formula	theory	remark	thermal conductivity at 100 K from Allen-Feldman theory [W m⁻¹ K⁻¹]	thermal conductivity at 150 K from Allen-Feldman theory [W m⁻¹ K⁻¹]	thermal conductivity at 200 K from Allen-Feldman theory [W m⁻¹ K⁻¹]	thermal conductivity at 250 K from Allen-Feldman theory [W m⁻¹ K⁻¹]	thermal conductivity at 400 K from Allen-Feldman theory [W m⁻¹ K⁻¹]	thermal conductivity at 500 K from Allen-Feldman theory [W m⁻¹ K⁻¹]
amorphous gallium-antimony-tellurium (23 at.% Ga, 7 at.% Sb and 70 at.% Te)	r²SCAN+rVV10	a learned potential made the glass; this method failed its lab check; its conductivities tend to be low	0.126	0.131	0.132	0.133	0.134	0.135